Simulation summary

| Compound | Space group | Case | Functional | Remark | net spin magnetic moment per cell [μB] | Highest spin magnetic moment among all atomic sites [μB] |
|---|---|---|---|---|---|---|
| Cu2ScGaO4 | P-3m1, #164 | point defect Cd_Cu, 12.5% Cd-doped | PBE0 | doubtful | 0.500 | 0.117 |
| Mg2ZnO3 | P-3m1, #164 | point defect Ga_Zn, site fraction 1/4 | PBE | doubtful | 0.108 | 0.037 |